First-principles data

Y3Ni6Al2 (Im-3m, #229), Sn_Al center, sublattice concentration 1/8 | r²SCAN | density of states within about 0.4 eV of the Fermi level 0.626 states/eV per atom
silver aluminum ditelluride (110) (Pmn2_1, #31), 7.9 Å thick film | GGA-PBEsol (remark: doubtful: this method may have relaxed the cell to another structure than the given one) | surface energy 0.3 J/m²
CuTeSe (P2_13, #198) | HSEsol | calculated band gap 0.0 eV; vs observed: CuTeSe (phase not stated): band gap = 0 eV (a metal, no gap)
W3VS5Se3 (P3m1, #156) | rVV10 | density of states within about 0.4 eV of the Fermi level 0.173 states/eV per atom | spin polarisation near the Fermi level -24.71 % | largest spin moment on one atom 0.791 μB
NbVMo6 (P4/mmm, #123) | vdW-DF-cx | density of states within about 0.4 eV of the Fermi level 0.561 states/eV per atom
Mg3ZnSn2O8 (Imm2, #44), Sn_i (q = 0) center, vs. pure elements, 28 atoms/cell | r2SCAN+D3(BJ)-ATM | formation energy 6.9 eV
scheelite-type calcium wolframate, Sn_Ca center, sublattice concentration 1/8 | GGA-PBEsol | substitution energy 5.0 eV
Nd2Cu2Cd (Cmmm, #65) | GGA-PBEsol | magnetic moment 1.5 μB per atom
FeNi6 (10-11) (R-3, #148), 8.2 Å thick film | HSE | density of states within about 0.2 eV of the Fermi level 0.214 states/eV per atom | spin polarisation near the Fermi level -13.72 % | largest spin moment on one atom 3.433 μB
Ta7Mo (P-1, #2), Mo_Ta (q = 0) center (next to 8 Ta), supercell of 32 atoms, under tantalum-rich conditions | HSE (remark: doubtful: it includes the strain energy of another functional's geometry) | formation energy -0.1 eV
La2Ir3PdSi4 (P-4m2, #115), v_La (q = 0) center, 30 atoms/cell | GGA-PBEsol | density of states within about 0.4 eV of the Fermi level 0.603 states/eV per atom
CaTi2Ga4 (I4/mmm), neutral Ti vacancy, 28-atom cell, from the pure elements | r2SCAN+rVV10 | formation energy 1.8 eV
1T-zirconium(IV) telluride | optB86b-vdW (remark: doubtful) | density of states within about 0.4 eV of the Fermi level 0.317 states/eV per atom
MgNi3B (Pm-3m), neutral B vacancy, 35-atom cell, from the pure elements | GGA-PBEsol | formation energy -0.1 eV
Sr2In (P31m), neutral In vacancy (9-fold site), 27-atom cell | GGA-PBEsol | density of states within about 0.4 eV of the Fermi level 0.899 states/eV per atom
Ir2NiO6 (001) (P4_2/mnm, #136), 18.5 Å thick film | GGA-PBEsol | density of states within about 0.2 eV of the Fermi level 0.605 states/eV per atom | largest spin moment on one atom 1.202 μB
TiPtAu (P4/nmm, #129) | r²SCAN | volume 16 Å³ per atom
Mg3HfCo8 (P3m1), neutral Mg-on-Co antisite (site 4 of 4), 36-atom cell | r²SCAN | density of states within about 0.4 eV of the Fermi level 0.787 states/eV per atom | spin polarisation near the Fermi level -52.71 % | net spin moment of the cell 31.73 μB | largest spin moment on one atom 1.725 μB
ScInS3 (P2_1/m, #11), sheet, layer count 2 | HSE06+D3 | mean distance to the nearest neighbour 2.466 Å | height between the outermost atoms 17.38 Å | mean spacing of the layers 9.991 Å
In2SnTeO8 (Cmmm), (010) surface, 3.5 Å film | HSE | calculated band gap 2.4 eV
In2Ga2STe3 (11-20) (R3m, #160), 6.2 Å thick film | GGA-PBEsol | calculated band gap 0.4 eV
CsPSSe2 (Immm), (110) surface, 5.7 Å film | HSE | mean distance to the nearest neighbour 2.445 Å | distance between the film's outermost nuclei 2.845 Å | shortest distance between two atoms 2.130 Å
Sc3Hf2ZrN6 (010) (C2/m, #12), 14.3 Å thick film | TM | work function 2.9 eV
FeAl3Si2 (I4cm, #108), v_Al (q = 0) center (9-fold site), vs. pure elements, 24 atoms/cell | AM05 (remark: doubtful: it includes the strain energy of another functional's geometry) | formation energy 1.5 eV